| Crystal | System | Functional | Remark | Ground-state partial charge on Ru from Bader analysis [e] | Final-state Bader charge of Ru, including the core-hole charge [e] |
|---|---|---|---|---|---|
| bare Ru(0001) surface | surface Ru atom (bonded to 9 Ru, and to 2 C and Ru of the adsorbate; 0.2 Å above the adsorbate-free surface's top heavy atom) beside reacted tricarbonyl(2,3-dimethylbutadiene)ruthenium (split into C8H10O2Ru (on Ru) and CO (on Ru)), surface concentration Γ = 0.99 nm⁻² | r²SCAN on r²SCAN+rVV10 geometries | other products may be lower | 0.10 | -0.19 |